| Formula | Symmetry | System | Method | Result |
|---|---|---|---|---|
| GaInN2 (gallium indium nitride) | R-3m, #166 | at the lattice parameters of GaScN2 | PBEsol | nearest-neighbor distance averaged over all atoms 2.145 angstrom; average In-site bond length (6 nearest neighbors) 2.246 angstrom |
| Zr2CN | R-3m, #166 | (0001)-plane biaxial strain: +1.5%, cell clamped out of plane | PBEsol | nearest-neighbor distance averaged over all atoms 2.329 angstrom; distance from carbon to the closest atom in its first coordination shell 2.326 angstrom; distance from carbon to the furthest atom in its first coordination sphere 2.326 angstrom |
| MnTiO2Br2 | Pmm2, #25 | uniaxial [100] strain of +2%, laterally clamped | rev-vdW-DF2 | nearest-neighbor distance averaged over all atoms 2.183 angstrom; distance from bromine to the closest atom in its first coordination shell 2.514 angstrom; distance from bromine to the furthest atom in its first coordination sphere 2.620 angstrom |
| AgNiCu2 intermetallic | R-3m, #166 | at the lattice parameters of CoNiCu2 | PBEsol | nearest-neighbor distance averaged over all atoms 2.406 angstrom; average Ag-site bond length (12 nearest neighbors) 2.541 angstrom |
| Ti2Ni2AlSb (titanium nickel aluminum antimonide) | R3m, #160 | (0001)-plane biaxial strain: +1.6%, cell clamped out of plane | PBEsol | nearest-neighbor distance averaged over all atoms 2.453 angstrom; distance from titanium to the closest atom in its first coordination shell 2.362 angstrom; distance from titanium to the furthest atom in its first coordination sphere 2.972 angstrom |
| Sc2InAlO6 | R3 | +2% biaxial strain in the (0001) plane, other dimensions held | PBE | nearest-neighbor distance averaged over all atoms 2.027 angstrom; distance from aluminum to the closest atom in its first coordination shell 1.950 angstrom; distance from aluminum to the furthest atom in its first coordination sphere 2.033 angstrom |
| MgZnO2 (magnesium zinc oxide) | Cmmm, #65 | (001)-plane biaxial strain: +1.6%, cell clamped out of plane | PBE | nearest-neighbor distance averaged over all atoms 1.989 angstrom; distance from oxygen to the closest atom in its first coordination shell 1.978 angstrom; distance from oxygen to the furthest atom in its first coordination sphere 2.050 angstrom |
| NiPb2 intermetallic | Pnnm, #58 | at the lattice parameters of NiSb2 | PBE | nearest-neighbor distance averaged over all atoms 2.521 angstrom; average Pb-site bond length (4 nearest neighbors) 2.706 angstrom |
| Ge4S2SeTe | Pm | +2% biaxial strain in the (001) plane, other dimensions held | rev-vdW-DF2 | nearest-neighbor distance averaged over all atoms 2.503 angstrom; distance from tellurium to the closest atom in its first coordination shell 2.746 angstrom |
| In3Ga5N4As4 | P3m1, #156 | uniaxial [1-100] strain of +1.5%, laterally clamped | PBE | nearest-neighbor distance averaged over all atoms 2.237 angstrom; distance from indium to the closest atom in its first coordination shell 2.174 angstrom; distance from indium to the furthest atom in its first coordination sphere 2.628 angstrom |
| CdSnI4 (cadmium tin iodide) | - | sheet | PBE | nearest-neighbor distance averaged over all atoms 3.077 angstrom; out-of-plane distance between the outermost atoms 3.623 angstrom; lattice parameter a 4.429 angstrom; b-axis lattice constant 7.790 angstrom; average Cd-site bond length (6 nearest neighbors) 3.053 angstrom |
| La2ScAlO6 | I4/m | +1.6% biaxial strain in the (001) plane, other dimensions held | PBEsol | nearest-neighbor distance averaged over all atoms 2.045 angstrom; distance from aluminum to the closest atom in its first coordination shell 1.881 angstrom; distance from aluminum to the furthest atom in its first coordination sphere 1.951 angstrom |